{"formula": "germanium carbide (GeC)", "case": "two-dimensional crystal, +0.8% uniaxial strain along the shortest lattice vector", "xc": "GGA-PBEsol", "calculated minimum direct band gap [eV]": 2.076}
{"formula": "ordered Hf0.25Zr0.75O2", "sg": "P-42m, no. 111", "xc": "HSE06 hybrid DFT", "calculated minimum direct band gap [eV]": 5.908}
{"formula": "wurtzite gallium nitride", "sg": "P63mc, no. 186", "xc": "GW (G₀W₀@PBE)", "calculated minimum direct band gap [eV]": 3.274, "expt.": "band gap = 3.39 eV (wurtzite, 298 K)"}
{"formula": "geikielite (magnesium titanate)", "xc": "r2SCAN meta-GGA", "calculated minimum direct band gap [eV]": 4.074, "expt.": "band gap = 3.7 eV (298 K)"}
{"formula": "α-lithium nitride", "case": "+1% (0001) biaxial strain", "xc": "GW (G₀W₀@PBE)", "calculated minimum direct band gap [eV]": 1.995}
{"formula": "6H-silicon carbide", "sg": "P63mc, no. 186", "case": "input structure: variant 1 in space group P63mc", "xc": "GGA-PBE", "calculated minimum direct band gap [eV]": 3.124, "expt.": "SiC (3C, F-43m): smallest direct gap = 6.0 eV (298 K)"}
{"formula": "Ga3AlB2P6", "sg": "Cm, no. 8", "xc": "r2SCAN meta-GGA", "calculated minimum direct band gap [eV]": 1.743}
{"formula": "ordered Cd0.5Zn0.5Br2", "case": "two-dimensional crystal", "xc": "PBE+U", "calculated minimum direct band gap [eV]": 3.533}
{"formula": "SnSi2C3", "sg": "Cmc21", "xc": "GLLB-SC", "calculated minimum direct band gap [eV]": 4.077}
{"formula": "MoSSe", "sg": "P-6m2", "xc": "HSEsol", "calculated minimum direct band gap [eV]": 1.429}
{"formula": "ZrHf2TiS8", "sg": "C222", "case": "+1% uniaxial strain along [001]", "xc": "GGA-PBEsol", "remark": "doubtful: the gap is so narrow that the bands may be crossed or inverted", "calculated minimum direct band gap [eV]": 0.106}
{"formula": "Ba3SrTa2O9", "sg": "P-3m1, no. 164", "case": "-1.6% (11-20) biaxial strain", "xc": "GGA-PBEsol", "calculated minimum direct band gap [eV]": 3.522}
{"formula": "ZnCdC2O6", "sg": "R-3, no. 148", "xc": "GGA-PBE", "calculated minimum direct band gap [eV]": 3.930}
{"formula": "SnGeSi2O8", "sg": "P2/m, no. 10", "case": "+2.4% (001) biaxial strain", "xc": "HSE06@PBE", "calculated minimum direct band gap [eV]": 3.660}
{"formula": "K3ClI2", "sg": "P-3m1, no. 164", "case": "+2.4% (11-20) biaxial strain", "xc": "r2SCAN meta-GGA", "calculated minimum direct band gap [eV]": 4.292}
{"formula": "TaSbO5", "sg": "Cmmm, no. 65", "xc": "HSE06 hybrid DFT", "calculated minimum direct band gap [eV]": 2.253}
{"formula": "half-Heusler ScAuSn", "sg": "F-43m, no. 216", "case": "+3% axial strain in the [001] direction", "xc": "GW (G₀W₀@PBE)", "remark": "doubtful: the gap is so narrow that the bands may be crossed or inverted", "calculated minimum direct band gap [eV]": 1.169}
{"formula": "SrPbPBr", "case": "two-dimensional crystal, keeping the SrPbPI lattice", "xc": "GLLB-SC", "calculated minimum direct band gap [eV]": 2.419}
{"formula": "CdMg3S3Se", "sg": "P3m1, no. 156", "xc": "PBE0@PBE", "calculated minimum direct band gap [eV]": 3.850}
{"formula": "cesium tellurium chloride (Cs2TeCl6)", "sg": "Fm-3m, no. 225", "case": "under 1 GPa", "xc": "HSEsol", "calculated minimum direct band gap [eV]": 3.444}
{"formula": "YGaAl2N4", "sg": "C2/m, no. 12", "case": "+1% axial strain in the [100] direction", "xc": "DFT-LDA", "calculated minimum direct band gap [eV]": 1.844}
{"formula": "Ge4SSe2Te", "sg": "Pm, no. 6", "case": "+1% axial strain in the [100] direction", "xc": "GLLB-SC", "calculated minimum direct band gap [eV]": 1.256}
{"formula": "barium orthoplumbate (Ba2PbO4)", "sg": "Pbam, no. 55", "xc": "PBE0@PBE", "calculated minimum direct band gap [eV]": 3.549}
{"formula": "ordered In0.75Al0.25As", "sg": "Pm, no. 6", "xc": "HSE06@PBE", "calculated minimum direct band gap [eV]": 0.808}